Calculated properties

Formula & Method & Remark & Thermochemical threshold E_th(0 K) [eV] \\
\hline
electron-induced dipolar dissociation of gaseous TaCl5(NH3) into Cl⁻ and TaCl4(NH3)⁺ & CCSD(T)//ωB97X-D3(BJ) & not checked against measurements & 6.92 \\